Simulation summary

RbLuW2O8 in C2/c by an optimally tuned hybrid (PBE-based, with a spin-orbit correction) => theoretical excess of the least direct gap over the band gap, by the optimally tuned hybrid 0.00 eV
ordered MgSe$_{0.5}$S$_{0.5}$ in #166 by an optimally tuned hybrid (PBE-based, with a spin-orbit correction) => theoretical excess of the least direct gap over the band gap, by the optimally tuned hybrid 0.97 eV
ellisite (Tl3AsS3) in R3m by an optimally tuned hybrid (PBE-based, with a spin-orbit correction) => theoretical excess of the least direct gap over the band gap, by the optimally tuned hybrid 0.02 eV
wurtzite ZnS in #186 by an optimally tuned hybrid (PBE-based, with a spin-orbit correction) => theoretical excess of the least direct gap over the band gap, by the optimally tuned hybrid 0.00 eV
LaLuSeS$_2$ in #36 by an optimally tuned hybrid (PBE-based, with a spin-orbit correction) => theoretical excess of the least direct gap over the band gap, by the optimally tuned hybrid 0.55 eV
ThI2Br2 in Imma, No. 74 by an optimally tuned hybrid (PBE-based, with a spin-orbit correction) => theoretical excess of the least direct gap over the band gap, by the optimally tuned hybrid 0.19 eV
La$_2$MgSnO$_6$ in #14 by an optimally tuned hybrid (PBE-based, with a spin-orbit correction) => theoretical excess of the least direct gap over the band gap, by the optimally tuned hybrid 0.21 eV
KCu$_3$S$_2$ in #12 by an optimally tuned hybrid (PBE-based, with a spin-orbit correction) => theoretical excess of the least direct gap over the band gap, by the optimally tuned hybrid 0.08 eV
KB$_2$F$_7$ in #29 by an optimally tuned hybrid (PBE-based) => theoretical excess of the least direct gap over the band gap, by the optimally tuned hybrid 0.00 eV, tuned share of exact exchange at short range 50.3 %, spread of the Wannier function that it's tuned on 1.46 Å²
Li2YScO4 in P2/c by an optimally tuned hybrid (PBE-based, with a spin-orbit correction) => theoretical excess of the least direct gap over the band gap, by the optimally tuned hybrid 0.00 eV
RbKNb2O6 in Cm by an optimally tuned hybrid (PBE-based, with a spin-orbit correction) => theoretical excess of the least direct gap over the band gap, by the optimally tuned hybrid 0.09 eV
Rb$_4$Tl$_4$CaO$_5$ in #12 by an optimally tuned hybrid (PBE-based, with a spin-orbit correction) => theoretical excess of the least direct gap over the band gap, by the optimally tuned hybrid 0.19 eV
RbSb2O5F in I41md by an optimally tuned hybrid (PBE-based, with a spin-orbit correction) => theoretical excess of the least direct gap over the band gap, by the optimally tuned hybrid 0.00 eV
LiPbOCl in C2/m by an optimally tuned hybrid (PBE-based, with a spin-orbit correction) => theoretical excess of the least direct gap over the band gap, by the optimally tuned hybrid 0.28 eV
rock-salt CaSe in Fm-3m by an optimally tuned hybrid (PBE-based, with a spin-orbit correction) => theoretical excess of the least direct gap over the band gap, by the optimally tuned hybrid 1.12 eV
Ca2MgMoO6 in P21/c by an optimally tuned hybrid (PBE-based, with a spin-orbit correction) => theoretical excess of the least direct gap over the band gap, by the optimally tuned hybrid 0.07 eV
TlHg$_2$ScF$_6$ in #47 by an optimally tuned hybrid (PBE-based, with a spin-orbit correction) => theoretical excess of the least direct gap over the band gap, by the optimally tuned hybrid 0.56 eV